Calculated properties

## amorphous SiO2 with 4.1 OH/nm², reaction O-H* + SiH(NMe2)3 → O-Si(NMe2)3* + H2 (SiH(NMe2)3 = tris(dimethylamino)silane), in-plane cell area 1.45 nm², pressure of the gas 10 Pa
transition-state theory on r2SCAN+rVV10 results
remark: this method missed its lab check on sticking probabilities; one patch of a glass that a learned potential made; the slab has a lower form; with estimated vibrations
log10 of the prefactor of the reaction from the adsorbed state in s⁻¹ (250 °C): 12.4
log10 of the rate constant of the reaction from the adsorbed state in s⁻¹ (250 °C): -3.1

## NH2/NH-terminated amorphous Si3N4 (4.3 NH2/nm², 4.3 NH/nm²), reaction NH2* + iPrOH → OiPr* + NH3 (iPrOH = isopropanol), in-plane cell area 1.16 nm², pressure of the gas 10 Pa
transition-state theory on r2SCAN+rVV10 results
remark: this method missed its lab check on sticking probabilities; its edge-sharing tetrahedra may be unusually reactive; one patch of a glass that a learned potential made; the slab has a lower form; with estimated vibrations
log10 of the prefactor of the reaction from the adsorbed state in s⁻¹ (250 °C): 11.7
log10 of the rate constant of the reaction from the adsorbed state in s⁻¹ (250 °C): -3.1

## bare W(110), reaction HfCp(NMe2)3 → Hf(C5H5)(NMe2)2* + NMe2* (HfCp(NMe2)3 = (cyclopentadienyl)tris(dimethylamido)hafnium) at a full inhibitor layer of trimethylamine (bound by NMe3 → C3H8N* + ½ H2; 3.4 per nm²), less one molecule per cell,, 1.48 nm² cell, gas at 10 Pa
transition-state theory on r2SCAN+rVV10 results
remark: not checked against measurements; from a constrained structure, not a true saddle; the inhibitors move aside, over an unknown barrier; with estimated vibrations
log10 of the prefactor of the reaction from the adsorbed state in s⁻¹ (250 °C): 8.2
log10 of the rate constant of the reaction from the adsorbed state in s⁻¹ (250 °C): -22.8

## clean ruthenium (0001) surface, reaction Hf(OtBu)4 → C16H35HfO4* + H* (by C-H scission; Hf(OtBu)4 = tetrakis(tert-butoxo)hafnium) at a full inhibitor layer of acetylacetone (enol) (bound by Hacac → C5H7O2* + ½ H2; 2.5 per nm²), less one molecule per cell,, in-plane cell area 1.57 nm², pressure of the gas 10 Pa
transition-state theory on r2SCAN+rVV10 results
remark: not checked against measurements; with estimated vibrations
log10 of the prefactor of the reaction from the adsorbed state in s⁻¹ (250 °C): 11.4
log10 of the rate constant of the reaction from the adsorbed state in s⁻¹ (250 °C): 3.9